DFT results

compound & case & method & remark & electronic energy change of the reaction, ΔE [eV] & Gibbs reaction energy at 200 °C, all gases at 1 bar each [eV] & Gibbs reaction energy at 300 °C, all gases at 1 bar each [eV] & Gibbs reaction energy at 400 °C, all gases at 1 bar each [eV] \\
\hline
the reaction Mo(acac)3(g) + 9 O2(g) → Mo(s) + 9 CO2(g) + 6 CO(g) + 21/2 H2(g) & acac: acetylacetonate & r2SCAN+rVV10//rev-vdW-DF2 & this method missed its lab check, putting depositions too far uphill & -22.52 & -34.48 & -36.52 & -38.57 \\